Calculations on LiSeAsTe (Cm) with GGA-PBEsol yield a lowest zone-center optical phonon frequency (negative if imaginary) of 36.10 cm-1.
Calculations on ThSnS3 (P21/m) with MACE-MPA-0 (machine-learned potential) yield a Hill shear modulus of 26.94 GPa, a Young's modulus (Voigt–Reuss–Hill average) of 66.86 GPa, a Poisson's ratio (Voigt–Reuss–Hill average) of 0.241, a longitudinal wave speed cL in a polycrystal of 3.646 km s⁻¹, a polycrystalline transverse sound velocity of 2.131 km s⁻¹ and a Debye characteristic temperature from elastic data of 240.6 K.
Calculations on V2N (I41/amd) with GGA-PBEsol yield a near-Fermi-level density of states (DOS, window half-width ≈ 0.2 eV) of 0.900 states/eV per atom.
With r2SCAN+rVV10, we obtain for TiZrVTe6 (Cm) (-0.8% isotropic strain within the (001) plane) a distance from Zr to its farthest first-shell neighbor of 2.919 Å and a strain perpendicular to the (001) plane of 0.394 %.
Calculations on GeO2 (C2/m) (+0.5% uniaxial strain along [001]) with r²SCAN (remark: doubtful) yield a direction-averaged hole mass mh (harmonic mean) of 3.563 mₑ.
Calculations on V2ReAl (P42/mmc) with MS1 yield a mean atomic volume of 14 Å3/atom.
Calculations on Ba4ZnCd (P4/nmm) with PET-MAD-S 1.6 (machine-learned potential) yield a mean atomic volume of 45 Å3/atom.
Calculations on LaGa2 (P6/mmm) with GGA-PBEsol yield a lowest zone-center optical phonon frequency (negative if imaginary) of 55.82 cm-1.